Calculated properties

1. clean C54-TiSi2(001), surface Ti atom (bonded to 8 Si, and to Cl and Mo of the adsorbate; 0.1 Å above the adsorbate-free surface's top heavy atom) beside reacted MoO2Cl2 (split into ClMoO2 (on Si and Ti) and Cl (on Ti)), coverage 0.64 × 10¹⁴ cm⁻²: r²SCAN+rVV10 (remark: the thin slab distorts; the surface is metastable, as it has a lower form; other products may be lower) shortest bond length Ti-Si 2.58 Å, longest bond length Ti-Si 2.86 Å, bond length Ti-Cl (to the adsorbate) 2.48 Å, bond length Ti-Mo (to the adsorbate) 3.13 Å
2. gaseous PtOBr, name: bromooxoplatinum: PBE0-D3(BJ)//ωB97X-D3(BJ) (remark: not checked against measurements) anion vertical detachment energy 3.66 eV
3. elementary step Cu(CH3N(CH3)CH2C(CH3)O)* ⟶ Cu* + CH3N(CH3)CH2C(CH3)O* on Al-terminated θ-phase CuAl2(001): harmonic transition-state theory on RPBE//rev-vdW-DF2 (remark: the surface itself rearranges; the saddle has no imaginary mode on a rigid slab) log10 of the backward rate constant in s⁻¹ (300 °C, per site at unit coverages) 8.0
4. amorphous HfO2 surface with an OH density of 6.7 nm⁻², (cyclopentadienyl)tris(dimethylamido)hafnium adsorbed on a full inhibitor layer of hexanethiol (bound by HexSH + OH* → C6H13S* + H2O; 4.2 per nm²), less one molecule per cell,, in-plane cell area 1.19 nm²: transition-state theory on rev-vdW-DF2//r²SCAN+rVV10 (remark: not checked against measurements; one patch of a glass that a learned potential made; the reference layer relaxed to a lower form; with estimated vibrations) Arrhenius activation energy of molecular desorption (250 °C) 0.73 eV, log10 of the rate constant of molecular desorption in s⁻¹ (150 °C) 10.4, log10 of the rate constant of molecular desorption in s⁻¹ (250 °C) 12.1
5. Ca3 Pd2 (space group R-3, No. 148), after r2SCAN structural relaxation: HSE06 mean Fermi velocity 5.56 ×10⁵ m/s
6. clean (111) surface of copper, reaction toluidine → C7H8N* + H* (by N-H scission; toluidine = p-toluidine), in-plane cell area 0.88 nm²: optB88-vdW//r²SCAN+rVV10 (remark: r2SCAN+rVV10 missed its lab check on barriers) activation barrier (from the adsorbed state) 1.65 eV, transition-state energy (relative to the separated reactants) 0.55 eV
7. amorphous InGaZnO4 of low density (4.75 g/cm³), O atom (bonded to 1 In, 1 Ga and 1 Zn; 3.70 Å from the defect) at an O vacancy (charge 0; the missing O was bonded to 3 In; nearest metals In at 1.8 Å, In at 1.9 Å, In at 2.3 Å, Ga at 3.2 Å and Zn at 3.6 Å): LAK on r²SCAN geometries (remark: such values missed their lab check; a learned potential made the glass) quadrupole coupling C_Q of ¹⁷O 3.55 MHz
8. Heusler Ni2ZrAl: TASK (remark: not checked against measurements; the lattice has imaginary phonons at 295 K in one or more functionals) Fermi surface area summed over both spins 32.3 Å⁻², mean Fermi velocity 4.27 ×10⁵ m/s, density of states at the Fermi level 0.718 states/(eV atom)
9. the aqueous cleavage of the Sn-O bond of Sn(OH)3-OSn(OH)3 (a cluster model of SnO2) by water (helped by NH3), 3 further explicit waters, etchant at 1 mol/L, hydrolysis: r²SCAN-D4/SMD//B3LYP-D4 (remark: this method missed its lab check; the metal has fewer neighbors than in many solids, so may react far more easily than its film; the metal may hold too few waters; ωB97M-V's barriers on metals are below measured ones; forms with a further bridge, which can be much lower, were left out) Gibbs energy barrier at 25 °C (largest rise from the reactants or any minimum reached first) 35.1 kJ/mol, log10 of the Eyring rate per bond in s⁻¹ (25 °C, 1 mol/L of etchant) 6.6
10. amorphous SiO2 with 4.1 OH per nm², reaction O-H* + AlCl3 → O-AlCl2* + HCl at a full inhibitor layer of (dimethylamino)trimethylsilane (bound by SiMe3(NMe2) + H* → SiC3H9* + C2H7N; 2.8 per nm²), less one molecule per cell,, 1.45 nm² cell, gas at 10 Pa: transition-state theory on ωB97M-V//r²SCAN+rVV10 (remark: not checked against measurements; one patch of a glass that a learned potential made; the slab has a lower form; with estimated vibrations) Arrhenius activation energy of the reaction from the adsorbed state (250 °C) 0.69 eV, log10 of the rate constant of the reaction from the adsorbed state in s⁻¹ (250 °C) 6.4, log10 of the reverse rate constant in s⁻¹ (250 °C) 7.3, Arrhenius activation energy of desorption of the gaseous product (250 °C) 0.28 eV, log10 of the rate constant of desorption of the gaseous product in s⁻¹ (250 °C) 13.0, log10 of the reaction probability per collision (250 °C) 0.0
11. clean (0001) surface of ruthenium, reaction Ru(EtCp)2 → C14H17Ru* + H* (by C-H scission; Ru(EtCp)2 = bis(ethylcyclopentadienyl)ruthenium) at a full inhibitor layer of butylamine (bound by BuNH2 → C4H10N* + ½ H2; 2.5 per nm²), in-plane cell area 1.57 nm²: r²SCAN+rVV10 (remark: an unconfirmed saddle) Bader charge of the reacting Ru atom at the transition state 0.08 e, Bader charge of the reacting C atom at the transition state -0.25 e, Bader charge of the reacting H atom at the transition state -0.02 e
12. gas-phase reaction InCl3(CO) → InCl3 + CO: PBE0-D3(BJ) (remark: this method missed its lab check) bond dissociation enthalpy at 298 K 33.1 kJ/mol, reaction entropy at 298 K and 1 bar 123 J/(mol K)
13. aqueous [ZrF3(OH)2(H2O)]⁻ ion, six-coordinate octahedral, total spin 0: ωB97M-V/SMD//B3LYP-D4 with no outer waters HOMO energy -10.667 eV, LUMO energy (may be a diffuse state) 0.687 eV, continuum solvation energy -315.8 kJ/mol, dipole moment (about the center of mass) 7.85 D
14. gas-phase reaction TiH(NMe2)3 → TiH(NMe2)2 + NMe2: ωB97M(2)//PBE0-D3(BJ) (remark: not checked against measurements) bond dissociation enthalpy at 298 K 356.9 kJ/mol
15. gas-phase reaction Rh(acac)(C4H6) → Rh(acac) + butadiene, C4H6: butadiene, acac: acetylacetonato: a collision-limit estimate on PBE0-D3(BJ) (remark: not checked against measurements; a ground state's spin is unsure) log10 of an upper bound on the high-pressure rate constant in s⁻¹ (200 °C) -13.6, log10 of an upper bound on the high-pressure rate constant in s⁻¹ (300 °C) -7.7, log10 of an upper bound on the high-pressure rate constant in s⁻¹ (400 °C) -3.6
16. otherwise H-terminated Si(001)-(2×1) with nonrebonded SB steps, reaction C2H2(g) → C2H2* (addition to dangling bonds; one C atom bonds to each site) at two neighbouring atoms of a step's edge (bare Si and bare Si), in-plane supercell area 4.73 nm²: r²SCAN+rVV10 C-Si distance at the transition state (a bond that the reaction forms, shorter of two) 1.91 Å, C-Si distance at the transition state (a bond that the reaction forms, longer of two) 3.13 Å, lower bound on the transition state's imaginary frequency 463 cm-1